Calculated properties

GGA-PBE predicts that As substituting for C (site 6 of 6) in TiSiC2 (P3m1) (1 in 24) (remark: doubtful: it includes the strain energy of another functional's geometry) has a substitution energy of 2.29 eV.
PET-OMAD-S+D3(BJ) (machine-learned potential) predicts that Ga$_{\mathrm{In}}$ (site 1 of 2) in γ-InSe (1/14 substitution) has a substitution energy of -0.10 eV.
MACE-MPA-0 (machine-learned potential) gives O substituting for N in Al2GaBNP3 (Amm2) (1 in 4) a substitution energy of -2.67 eV.
GGA-PBEsol gives S$_{\mathrm{O}}$ in Zr$_3$O (P6$_3$22, hexagonal) (1/6 substitution) a substitution energy of 3.04 eV.
GGA-PBEsol gives Sn$_{\mathrm{In}}$ (site 4 of 4) in In$_2$GaN$_3$ (P3m1, trigonal) (1/12 substitution) (remark: doubtful) a substitution energy of 0.16 eV.
GGA-PBEsol gives Si substituting for Al (next to 6 Ni) in PtNi2CuAl6 (P3m1) (1 in 18) a substitution energy of 0.26 eV.
MACE-MPA-0 (machine-learned potential) predicts that Ga$_{\mathrm{Si}}$ (site 4 of 4) in SiO$_2$ (P1, triclinic) (1/8 substitution) has a substitution energy of 4.42 eV.
PET-OMat-S (machine-learned potential) predicts that Co$_{\mathrm{Cu}}$ in LaCuGa$_3$ (I4mm, tetragonal) (1/5 substitution) has a substitution energy of 0.14 eV.
DFT-LDA predicts that O substituting for C in WMoC2 (P-3m1) (1 in 18) has a substitution energy of -3.09 eV.
MACE-MPA-0+D3(BJ) (machine-learned potential) predicts that Cd$_{\mathrm{In}}$ in InP (1/16 substitution) has a substitution energy of 0.27 eV.
GGA-PBE gives Ge$_{\mathrm{B}}$ in AlBAs$_2$ (R3m, rhombohedral) (1/7 substitution) a substitution energy of -0.42 eV.
MACE-MPA-0+D3(BJ) (machine-learned potential) gives Si$_{\mathrm{As}}$ in Ga$_2$AlP$_2$As (P3m1, trigonal) (1/4 substitution) a substitution energy of 1.19 eV.
GGA-PBEsol gives Si$_{\mathrm{Al}}$ (4-fold site) in MgAl$_2$O$_4$ (R3m, rhombohedral) (1/8 substitution) a substitution energy of 3.82 eV.
PBE+D3(BJ) predicts that As$_{\mathrm{S}}$ (site 2 of 4) in ZrSnS$_4$ (P$\bar{3}$m1, trigonal) (1/24 substitution) has a substitution energy of 2.13 eV.
DFT-LDA gives P$_{\mathrm{Se}}$ in trigonal Se (P3$_2$21, trigonal) (1/27 substitution) (remark: doubtful: it relaxed to a cell whose proportions differ from the given one's by over 8%) a substitution energy of 0.43 eV.
DFT-LDA predicts that F$_{\mathrm{O}}$ in Al$_6$O (R$\bar{3}$m, rhombohedral) (1/4 substitution) (remark: doubtful: it includes the strain energy of another functional's geometry) has a substitution energy of 1.55 eV.
GGA-PBEsol predicts that La$_{\mathrm{Ta}}$ in a sheet of TaWS$_4$ (1/6 substitution) has a substitution energy of 1.60 eV.
DFT-LDA gives Sc$_{\mathrm{Ti}}$ in TiMoS$_2$Te$_2$ (P3m1, trigonal) (1/4 substitution) (remark: doubtful: it includes the strain energy of another functional's geometry) a substitution energy of -0.46 eV.
GGA-PBE predicts that As substituting for Si (site 2 of 5) in Ge9Si5 (Cm) (1 in 15) (remark: doubtful: it includes the strain energy of another functional's geometry) has a substitution energy of 0.51 eV.
GGA-PBEsol predicts that Ge$_{\mathrm{P}}$ in InAlPSb (Pmm2, orthorhombic) (1/8 substitution) has a substitution energy of 1.04 eV.
SevenNet-l3i5 (machine-learned potential) gives Bi$_{\mathrm{Ti}}$ (site 1 of 3) in NbTi$_3$O$_8$ (Pmm2, orthorhombic) (1/6 substitution) a substitution energy of 4.61 eV.
vdW-DF-cx predicts that Sb$_{\mathrm{Nb}}$ in NbWS$_2$Se$_2$ (P3m1, trigonal) (1/4 substitution) (remark: doubtful: it includes the strain energy of another functional's geometry) has a substitution energy of 4.37 eV.
SevenNet-0 (machine-learned potential) gives Ge substituting for Ga (site 2 of 2) in GaAl2N3 (Cm) (1 in 6) a substitution energy of 0.84 eV.
RPBE predicts that Sb$_{\mathrm{Ge}}$ in Ge$_3$N$_4$ (I$\bar{4}$3d, cubic) (1/12 substitution) (remark: doubtful: it includes the strain energy of another functional's geometry) has a substitution energy of 3.04 eV.